DFT results

compound; system; functional; remark; result
bilayer of α-In2Se3-type In2S3 (fourfold side up) on α-In2Se3-type In2S3 (fourfold side down) sliding from AbBcA BaCcB to AbBcA CbAaC stacking; strain: +4% biaxial, stacking order: bottom → top, anions: uppercase; HSE06-D3(BJ) on r²SCAN+rVV10 geometries; not checked against measurements; "change in the electrostatic potential step (top vacuum minus bottom vacuum) 78.6 mV; switchable 2D polarization (half the absolute change in out-of-plane dipole moment per unit area) 0.348 pC/m"
bilayer of α-In2Se3-type Al2Te3 (fourfold side down) sliding from AbBcA BcCaB to AbBcA CaAbC stacking; atomic planes listed from the bottom, A/B/C for anions and a/b/c for cations; rev-vdW-DF2; "not checked against measurements; rough, as the gap is nearly or fully closed"; "change in the electrostatic potential step (top vacuum minus bottom vacuum) 24.3 mV; switchable 2D polarization (half the absolute change in out-of-plane dipole moment per unit area) 0.107 pC/m"
parallel bilayer of H-WTe2 on HfS2 sliding from AbC AbA to AbC BcB stacking; anion positions in capital letters, lowest plane first, strained to remove the lattice mismatch; r²SCAN+rVV10; "not checked against measurements; rough, as the gap is nearly or fully closed"; "change in the electrostatic potential step (top vacuum minus bottom vacuum) -17.8 mV; switchable 2D polarization (half the absolute change in out-of-plane dipole moment per unit area) 0.079 pC/m; interlayer binding energy (in AbC AbA stacking) 19.33 meV/Å²; sliding barrier (out of AbC AbA stacking) 17.05 meV per unit cell; sliding barrier per area (out of AbC AbA stacking) 1.534 meV/Å²; sliding barrier (out of AbC BcB stacking) 11.32 meV per unit cell"
bilayer of H-WSTe (S-W-Te from the bottom) sliding from AbA BaB to AbA CbC stacking; atomic planes listed from the bottom, A/B/C for anions and a/b/c for cations; r²SCAN+rVV10; "not checked against measurements; rough, as the gap is nearly or fully closed"; "change in the electrostatic potential step (top vacuum minus bottom vacuum) -35.9 mV; switchable 2D polarization (half the absolute change in out-of-plane dipole moment per unit area) 0.159 pC/m; layer-layer binding energy in the AbA BaB registry 23.09 meV/Å²; interlayer sliding barrier starting from the AbA BaB configuration 28.98 meV per unit cell; sliding barrier per area (initial stacking AbA BaB) 2.982 meV/Å²; energy barrier E_b for sliding away from the AbA CbC registry 3.27 meV per unit cell"